formula & case & theory & isotropic ¹⁷O hyperfine coupling a [MHz] & axial ¹⁷O hyperfine coupling b (A∥ = a + 2b) [MHz] & quadrupole coupling eQVzz/h of ¹⁷O [MHz] & field-gradient asymmetry η & net spin on the atom (in its Voronoi cell) [electrons] & net s spin on the atom (in its PAW sphere) [electrons] \\
\hline
rock-salt MgO & vacancy–nitrogen complex (VO–NO), charge +2, spin 1/2, about C2 symmetry, nucleus: O with 6 Mg at 2.07 to 2.17 Å, 2.9 Å from the atom with the most spin, mean of 2 alike & DFT-HSE06 & -3.74 & -3.68 & -0.70 & 0.89 & 0.019 & 0.001 \\